Calculated properties

r2SCAN+D4 run on Mg2Zn3Al2 (C2/m), (010) surface, 10.2 Å film finished: vacuum work function = 4.19 eV
vdW-DF-cx run on hexagonal Sc3RhAl3Si2(10-10) slab (P-62m), 17.1 Å slab finished: vacuum work function = 3.11 eV
DFT (PBEsol) run on RuAsSe (P21/c), (001) surface, 14.1 Å film (remark: doubtful) finished: vacuum work function = 4.89 eV
N12 run on HfTiSSe3 (Pm), sheet, 3 layers (remark: doubtful) finished: vacuum work function = 5.25 eV
HSE06 hybrid DFT run on ScPd7As2 (I4/mmm), (100) surface, 6.0 Å film finished: vacuum work function = 4.35 eV
r2SCAN meta-GGA run on hexagonal Ru2CoNi(11-20) slab (P-6m2), 7.8 Å slab (remark: doubtful) finished: vacuum work function = 4.38 eV
DFT-LDA run on tetragonal CaCu9Cd2(100) slab (P4/mbm), 4.1 Å slab finished: vacuum work function = 4.45 eV
DFT (PBEsol) run on monoclinic Ba2PtPd(010) slab (P21/m), 6.9 Å slab finished: vacuum work function = 2.69 eV
DFT-LDA run on cubic NbRh3(311) slab (Pm-3m), 7.0 Å slab finished: vacuum work function = 4.36 eV
DFT (PBEsol) run on hexagonal NbPtCu(11-20) slab (P-6m2), 4.3 Å slab finished: vacuum work function = 4.97 eV
SG4 run on orthorhombic In2BiTe(110) slab (Cmcm), 9.1 Å slab (remark: doubtful) finished: vacuum work function = 4.23 eV
r2SCAN meta-GGA run on monoclinic Zr3W3N4(100) slab (C2), 11.8 Å slab finished: vacuum work function = 3.34 eV
optB88-vdW run on monoclinic Pt2Pd8Sn(001) slab (C2/m), 11.9 Å slab finished: vacuum work function = 5.01 eV
HSE06 hybrid DFT run on BaSrGe3 (Cmcm), (001) surface, 6.3 Å film finished: vacuum work function = 3.22 eV
HSE06+D3(BJ) run on TaMoSe4 (Pm), sheet, 3 layers finished: vacuum work function = 5.71 eV
r2SCAN+rVV10 run on CrB-type YGe(100) slab, 4.2 Å slab finished: vacuum work function = 3.85 eV